Q: What does r2SCAN+rVV10 with HSE06 band edges give for Sb_Se in AgRbSe₄ in P2₁2₁2₁, no. 19 (Wyckoff position 4a at (0.14, 0.36, 0.82), chemical potentials most favourable to the defect)?
A: The formation energy with Fermi level at valence band top (charge +1) is 0.69 eV, the formation energy with Fermi level at valence band top (charge 0) is 1.24 eV and the formation energy with Fermi level at valence band top (charge -1) is 2.36 eV.

Q: What does r2SCAN+rVV10 give for a single Ba ↔ K site swap in Ba₄KOSb₃ in I4/mcm, no. 140 (charge: 0)?
A: The energy to exchange two nearby atoms is 0.51 eV.

Task: estimate the HSE06 hybrid DFT result for Ge hopping between interstitial positions in BN (zinc-blende, net charge 0) (remark: this method missed its lab check).
Answer: migration barrier (in all three dimensions) 6.10 eV

Q: What does r2SCAN meta-GGA give for Ir₃O₈Ru (1 0 1) in Immm, no. 71 (outermost layer O, subsurface IrO₂, O and Ir)?
A: The work function is 6.17 eV.

Task: estimate the r2SCAN+rVV10 with HSE06 band edges result for v_Se in Ac₂Cs₂Se₆Zr in C2/m, no. 12 (8j site at (0.21, 0.15, 0.69)) (remark: further charges may be stable).
Answer: emission width at 300 K (hole capture at charge +1) 0.41 eV

Task: estimate the r2SCAN meta-GGA result for Ag₂Sn₂Sr (1 0 1) in I4/mmm, no. 139 (outermost layer Sr, subsurface Ag).
Answer: work function 2.26 eV

Task: estimate the r2SCAN meta-GGA result for a self-trapped hole in Mg3N2 in Ia-3.
Answer: trapping energy 0.13 eV, level above valence band 0.63 eV and distortion energy 0.50 eV

Task: estimate the HSE06 hybrid DFT result for N hopping between interstitial positions in As₂GaIn in P4̄m2, no. 115 (ordered zinc-blende, net charge 0, unpaired electrons: 1) (remark: In r2SCAN, at the highest saddle, a mostly filled level lies 0.45 eV above the host's conduction edge, so with that method's gap the defect may not hold this charge there).
Answer: migration barrier (within the (0 0 1) plane) 0.79 eV

Task: estimate the HSE06 hybrid DFT result for the (010) surface of Li2Nb4O11 in C2/m (ending in Li2Nb4O11 over Li2Nb4O11, from the bulk band edges).
Answer: ionization energy 7.95 eV

Task: estimate the r2SCAN with HSE06 band edges result for Se_B in AgBSe₂ in I4̄2d, no. 122 (remark: further charges may be stable).
Answer: unpaired electrons (charge 0) 1, unpaired electrons (charge -1) 0.00, unpaired electrons (charge -2) 1 and unpaired electrons (charge -3) 0.00

Q: What does r2SCAN meta-GGA give for Au₂InSn (0 0 1) in Pmmn, no. 59 (outermost layer In, subsurface 2 Au)?
A: The surface energy is 0.72 J/m².

Task: estimate the r2SCAN with HSE06 band edges result for N_S in SSeZn₂ in P3m1, no. 156 (at the allowed chemical potentials that minimize its formation energy).
Answer: formation energy with Fermi level at valence band top (charge +1) 3.17 eV, formation energy with Fermi level at valence band top (charge 0) 2.74 eV and formation energy with Fermi level at valence band top (charge -1) 2.87 eV

Q: What does DD-RSH-CAM give for Hᵢ in Al₂MgO₄ spinel in Fd3̄m, no. 227?
A: The transition level above valence band (+1/-1) is 6.61 eV and the transition level below conduction band (+1/-1) is 2.69 eV.

Task: estimate the r2SCAN with HSE06 band edges result for C_N in GaMg₂N₄Sb in Pmn2₁, no. 31 (crystallographic site 4b, atomic coordinates (0.25, 0.18, 0.61)).
Answer: unpaired electrons (charge +2) 1, unpaired electrons (charge +1) 0.00, unpaired electrons (charge 0) 1 and unpaired electrons (charge -1) 0.00

Task: estimate the HSE06 hybrid DFT result for Oᵢ in InO₄Sb in P2₁/c, no. 14 (remark: further charges may be stable).
Answer: transition level above valence band (+1/0) 0.85 eV and transition level below conduction band (+1/0) 1.89 eV

Task: estimate the r2SCAN meta-GGA result for the (Sn_Si–Se_Si) defect complex in diamond cubic Si.
Answer: binding energy (positive if they attract) (Se_Si(+2) + Sn_Si(0) → Se_Si–Sn_Si(+2)) 0.35 eV, binding energy (positive if they attract) (Se_Si(+1) + Sn_Si(0) → Se_Si–Sn_Si(+1)) 0.28 eV and binding energy (positive if they attract) (Se_Si(0) + Sn_Si(0) → Se_Si–Sn_Si(0)) 0.23 eV